Task: estimate the HSE06 result for a silicon dangling bond back-bonded to three oxygen atoms near the interface of SiO2 with Si(110) (4.3 Å into the amorphous SiO2 from interface 2, total charge 0, reaction: Si-H + HCl → Si-Cl + H2) (remark: one path at one site in one model; not checked against measurements).
Answer: transition state (TS) energy with the non-interacting neutral passivated defect and HCl gas molecule as the reference 2.32 eV, energy of the reaction end point, taking the isolated charge-neutral passivated site plus HCl(g) as zero -0.24 eV and reaction energy referenced to isolated reactants, with the products fully separated -0.40 eV

Q: What does r2SCAN give for Ge_2O≡Ge dangling bond near the Ge(001)/GeO2 interface (0.9 Å into the Ge from interface 1, total charge 0, reaction: among the atoms of Ge-H + HCl, a step that breaks Ge-H and O-H and forms Ge-Cl and H-H) (remark: one path at one site in one model; a more direct path may be much lower; not checked against measurements)?
A: The transition state (TS) energy with the non-interacting neutral passivated defect and HCl gas molecule as the reference is 1.46 eV.